Calculated properties

When LuAcS3 (Pnma) (gap: HSE06, wavelength: 589, thickness: 500) is calculated with PBEsol with independent particles and HSE06's gap, at long wavelengths, the long-wave refractive index by independent particles is 2.69 and the long-wave birefringence by independent particles is 0.037.

We ran r²SCAN+rVV10 with independent particles and HSE06's gap, at long wavelengths on KBO2 (R-3c) (gap: HSE06, wavelength: 589, thickness: 500) and found that its long-wave refractive index by independent particles is 1.54 and its long-wave birefringence by independent particles is 0.076. Experiment gives KBO2 (R-3c) a refractive index of 1.45 (at 589 nm, least principal value).

When calcium metatantalate (P-31m) (gap: HSE06, wavelength: 589, thickness: 500) is calculated with r²SCAN with independent particles and HSE06's gap, at long wavelengths, the long-wave refractive index by independent particles is 1.98 and the long-wave birefringence by independent particles is 0.135.

When gallium antimonate (P2_12_12) (gap: HSE06, wavelength: 532, thickness: 500) is calculated with r²SCAN with independent particles and HSE06's gap, at long wavelengths, the long-wave refractive index by independent particles is 1.96 and the long-wave birefringence by independent particles is 0.038.

When TlAu(CN)4 (C2/m) (gap: HSE06, wavelength: 589, thickness: 500) is calculated with r²SCAN with independent particles and HSE06's gap, at long wavelengths, the long-wave refractive index by independent particles is 1.75 and the long-wave birefringence by independent particles is 0.294.

When Li3AuS2 (Ibam) (gap: HSE06, wavelength: 589, thickness: 500) is calculated with r²SCAN+rVV10 with independent particles and HSE06's gap, at long wavelengths, the long-wave refractive index by independent particles is 2.32 and the long-wave birefringence by independent particles is 0.018.

When Sr6Si2NH (I4/m) (gap: HSE06, wavelength: 589, thickness: 500) is calculated with r²SCAN with independent particles and HSE06's gap, at long wavelengths, the long-wave refractive index by independent particles is 3.34 and the long-wave birefringence by independent particles is 0.132.

When KBr2F (Pmc2_1) (gap: HSE06, wavelength: 589, thickness: 500) is calculated with r²SCAN with independent particles and HSE06's gap, at long wavelengths, the long-wave refractive index by independent particles is 1.79 and the long-wave birefringence by independent particles is 0.405.

We ran r²SCAN+rVV10 with independent particles and HSE06's gap, at long wavelengths on BiInSe2I (R3m) (gap: HSE06, wavelength: 589, thickness: 500) and found that its long-wave refractive index by independent particles is 3.02 and its long-wave birefringence by independent particles is 0.033.

We ran r²SCAN with independent particles and G0W0's gap, at long wavelengths on NaAs (P2_1/c) (gap: G0W0, wavelength: 589, thickness: 100) and found that its long-wave refractive index by independent particles is 2.87 and its long-wave birefringence by independent particles is 0.359.

We ran r²SCAN with independent particles and G0W0's gap, at long wavelengths on MgCdGeSe4 (Pnma) (gap: G0W0, wavelength: 589, thickness: 500) and found that its long-wave refractive index by independent particles is 2.53 and its long-wave birefringence by independent particles is 0.142.

We ran r²SCAN+rVV10 with independent particles and HSE06's gap, at long wavelengths on RbTaB6O12 (R-3c) (gap: HSE06, wavelength: 173, thickness: 500) and found that its long-wave refractive index by independent particles is 1.68 and its long-wave birefringence by independent particles is 0.102.

We ran r²SCAN+rVV10 with independent particles and r²SCAN+rVV10's gap, at long wavelengths on KScTe2 (R-3m) (gap: own, wavelength: 589, thickness: 500) and found that its long-wave refractive index by independent particles is 2.80 and its long-wave birefringence by independent particles is 0.323.

When SnS (P213) (gap: own, wavelength: 589, thickness: 500) is calculated with r²SCAN with independent particles and r²SCAN's gap, at long wavelengths, the long-wave refractive index by independent particles is 3.03 and the long-wave birefringence by independent particles is 0.000. Experimentally, SnS (orthorhombic) has a refractive index of 3.6 (single crystal, infrared, extrapolated to zero wavelength, excluding lattice and free-carrier parts, infrared reflection).

We ran r²SCAN+rVV10 with independent particles and G0W0's gap, at long wavelengths on NbOCl2 (C2) (gap: G0W0, wavelength: 589, thickness: 500) and found that its long-wave refractive index by independent particles is 2.21 and its long-wave birefringence by independent particles is 0.437.

We ran r²SCAN with independent particles and HSE06's gap, at long wavelengths on K3CuAg2As2 (C2/m) (gap: HSE06, wavelength: 589, thickness: 500) and found that its long-wave refractive index by independent particles is 2.72 and its long-wave birefringence by independent particles is 0.128.

We ran r²SCAN+rVV10 with independent particles and G0W0's gap, at long wavelengths on Nb2TeSI2 (Imm2) (gap: G0W0, wavelength: 1064, thickness: 500) and found that its long-wave refractive index by independent particles is 3.42 and its long-wave birefringence by independent particles is 0.059.

When α-sodium antimony disulfide (gap: HSE06, wavelength: 589, thickness: 500) is calculated with r²SCAN+rVV10 with independent particles and HSE06's gap, at long wavelengths, the long-wave refractive index by independent particles is 2.79 and the long-wave birefringence by independent particles is 0.403.

We ran r²SCAN with independent particles and r²SCAN's gap, at long wavelengths on AuSbTe (C2/c) (gap: own, wavelength: 589, thickness: 500) and found that its long-wave refractive index by independent particles is 5.44 and its long-wave birefringence by independent particles is 0.859.

We ran r²SCAN+rVV10 with independent particles and HSE06's gap, at long wavelengths on Rb2CdF4 (I4/mmm) (gap: HSE06, wavelength: 589, thickness: 500) and found that its long-wave refractive index by independent particles is 1.47 and its long-wave birefringence by independent particles is 0.003.

We ran r²SCAN+rVV10 with independent particles and HSE06's gap, at long wavelengths on Tl2ZrF6 (P-3m1) (gap: HSE06, wavelength: 180, thickness: 500) and found that its long-wave refractive index by independent particles is 1.77 and its long-wave birefringence by independent particles is 0.031.

We ran r²SCAN+rVV10 with independent particles and HSE06's gap, at long wavelengths on Y2O2(O2) (C2/m) (gap: HSE06, wavelength: 589, thickness: 500) and found that its long-wave refractive index by independent particles is 1.92 and its long-wave birefringence by independent particles is 0.142.

We ran r²SCAN+rVV10 with independent particles and HSE06's gap, at long wavelengths on LiPS4 (C2/m) (gap: HSE06, wavelength: 589, thickness: 500) and found that its long-wave refractive index by independent particles is 2.13 and its long-wave birefringence by independent particles is 0.341.

We ran r²SCAN+rVV10 with independent particles and HSE06's gap, at long wavelengths on TlCuThTe3 (Cmcm) (gap: HSE06, wavelength: 589, thickness: 500) and found that its long-wave refractive index by independent particles is 3.12 and its long-wave birefringence by independent particles is 0.183.